A surface Ge atom (bonded to 3 Ge, and to O of the adsorbate; 1.6 Å below the adsorbate-free surface's top heavy atom) beside reacted hexafluoroacetylacetone (enol) (turned into C5H3F6O3 (with OH from the slab, on Ge)) on Ge(100)-(2×1) with every dimer capped by one OH and one H, the OH groups aligned on one side of the row (surface concentration Γ = 0.78 nm⁻²) was studied in HSE06 ΔSCF on r2SCAN+rVV10 geometries (remark: its lab check passed, but had no case like this; a 3p hole stands in for the 3d one; other products may be lower), where its EB(Ge 3d5/2) (adsorbate-free surface E_vac = 0, calibrated to one experimental line) equals 34.64 eV and its Ge 3d5/2 core-level shift with respect to the substrate line equals 0.69 eV.